Computed values

## Rb5KSOTe (space group P4mm)
r²SCAN+D3(BJ)-ATM results
remark: doubtful: it includes the strain energy of another functional's geometry
ΔEf: -1.13 eV atom⁻¹

## intermetallic ScPtGa (space group #189)
DFT-PBEsol results
calculated band gap: 0.00 eV

## intermetallic InZr2Ti (space group #123)
TPSS results
remark: doubtful: it includes the strain energy of another functional's geometry
ΔEf: -0.16 eV atom⁻¹

## Al2PAs (space group #156), -1.5% uniaxial strain along [0001]
DFT (r2SCAN) results
mean atomic volume: 21.4 Å³/atom

## ZnSb2Te (space group #160)
PBEsol+D3 results
lowest optical-branch frequency at the BZ center (negative for an imaginary mode): 39.13 cm⁻¹

## barium strontium cadmium telluride BaSr2CdTe4 (space group #10)
PBEsol+D3(BJ) results
calculated band gap: 0.52 eV

## intermetallic Sr2MgLi (space group #99)
PET-OMAD-S (machine-learned potential) results
ΔEf: 0.00 eV atom⁻¹

## TiNiSi4 (space group R-3m), -0.75% uniaxial strain along [11-20]
DFT (r2SCAN) results
remark: without LO-TO splitting
highest-frequency Γ mode without LO–TO splitting: 424 cm⁻¹

## HfCuSn (space group P63mc), -1% uniaxial strain along [1-100]
DFT (LDA) results
mean density of states in a window of roughly ±0.2 eV centred on EF: 0.400 states/eV per atom

## Cs2Na2HfSe3S (space group P1)
ωB97X results
calculated band gap: 7.53 eV

## LiCuInAlTe4 (space group I-4)
DFT-PBEsol results
aggregate shear-wave velocity VS: 1.776 km s⁻¹
Debye temperature derived from elastic moduli: 192.0 K

## AlB2-type titanium diboride (space group #191)
r²SCAN+SOC results
mean density of states in a window of roughly ±0.4 eV centred on EF: 0.135 states/eV per atom